Computed values

At the one-shot HSE06 on r2SCAN+rVV10 orbitals and geometries level, a freestanding (001)-oriented ZrO2 thin film 6 cation layers thick, cut from the ferroelectric orthorhombic Pca2_1 phase (polar axis c, 1×2 cell, with 2 × (OH⁻ added on the positive face and H⁺ added on the negative face), doped with 2 La for Zr and 1 O vacancy per 53 Å² cell, dopants in the middle layers) (remark: not checked against measurements; the doped film is only metastable; includes a rearrangement of a face) shows a solution energy (taking up hexagonal La2O3 and giving off monoclinic ZrO2) of 0.008 eV per La.
According to one-shot HSE06 on r2SCAN+rVV10 orbitals and geometries, a substrate-free Hf0.5Zr0.5O2 film 6 cation layers thick, cut parallel to the (111) plane of the monoclinic P21/c crystal (Hf and Zr in alternate planes, bare, doped with 2 La for Hf and 1 O vacancy per 49 Å² cell, dopants in the middle layers) (remark: not checked against measurements) has a solution energy (taking up hexagonal La2O3 and giving off monoclinic HfO2) of 0.791 eV per La.
According to PBEsol on r2SCAN+rVV10 geometries, a free-standing α-Al2O3(0001) slab (corundum, R-3c) with 7 cation layers (indexed on a 4.8 × 4.8 × 13.0 Å cell, 2×2 cell, bare, doped with 1 La for Al per 78 Å² cell, dopants in the second cation layer) (remark: not checked against measurements) has a solution energy (taking up hexagonal La2O3 and giving off corundum) of 2.765 eV per La and a change on doping in the vacuum-level step (face near the dopants minus far face) of -0.98 eV.